DFT results

The bound C–vacancy pair, with the vacancy on the N site, in ZrN in No. 225 (6 Zr around C, vacancy creation plus C insertion, diamond and elemental N reservoirs) was studied in r²SCAN+rVV10 on rescaled r²SCAN geometries (remark: not checked against measurements), where its E$_{sol}$ (no ZPE) equals 1.55 eV.